Calculated properties

Compound, Space group, System, Theory, Remark, Result
tetragonal BaHf2O6Pb, "P4/mmm, No. 123", "(001) biaxial strain, ε = -1.5%", PBEsol, doubtful, energy relative to the unstrained cell 8.615 meV/atom
trigonal LaO6Sc2Y, "P-3m1, No. 164", "(0001) biaxial strain, ε = +1.5%", PET-OMat-S (machine-learned potential), -, "energy relative to the unstrained cell 4.412 meV/atom; mean in-plane stress, positive in tension 3.163 GPa"
BiSbTe3, R3m, -0.75% uniaxial strain along [1-100], PBE+D3(BJ), -, "energy relative to the unstrained cell 0.286 meV/atom; uniaxial stress, positive in tension -0.372 GPa"
rhombohedral AlCuMo3Nb3, "R3, No. 146", shear strain of +1.2% between the [11-20] and [0001] directions, MACE-MPA-0 (machine-learned potential), -, energy relative to the unstrained cell 0.815 meV/atom; shear stress 1.351 GPa